Compound & System & Theory & Remark & Result \\
\hline
an As vacancy near the interface of pseudomorphic Al0.25Ga0.75As on GaAs(001) & 9.2 Å into the GaAs from interface 1, at a site bonded to 4 Ga & HSE06 hybrid DFT & one site in one model; a metastable level; this method missed its lab check & vertical level above valence band of GaAs (charge +3 to +2) 0.42 eV; relaxation energy after the vertical transition (charge +3 to +2) 0.33 eV; mass-weighted displacement ΔQ between the charge states (+3/+2) 5.3 amu^½ Å \\
gallium vacancy near the interface of HfO$_{2}$ with the (110) surface of GaAs & 1.1 Å from interface 2 toward the GaAs bulk, bottom (110) GaAs/HfO$_{2}$ boundary, bonds to 3 As + 1 O & HSE06 hybrid DFT & one site in one model; a metastable level; includes a wider rearrangement of the stack; not converged with the cell's size; this method missed its lab check & vertical level above valence band of GaAs (charge -2 to -3) 0.66 eV; relaxation energy after the vertical transition (charge -2 to -3) 0.33 eV; vertical level above valence band of GaAs (charge -3 to -2) 0.09 eV; relaxation energy after the vertical transition (charge -3 to -2) 0.24 eV; mass-weighted displacement ΔQ between the charge states (-2/-3) 3.7 amu^½ Å \\